Calculated properties

Crystal	System	Method	Remark	Quadrupole coupling eQVzz/h of ⁶⁹Ga [MHz]	Net spin on the atom (in its Voronoi cell) [electrons]
α-GaN	fluorine–vacancy defect pair (Fᵢ–v_Ga), charge +1, spin 3/2, about C3v symmetry, nucleus: Ga with 4 N at 1.94 to 1.95 Å, 3.46 Å from the atom with the most spin, mean of 3 alike	PBEsol on HSE06 geometries	a state with opposed spins is lower; the ground state is unsure	2.37	-0.001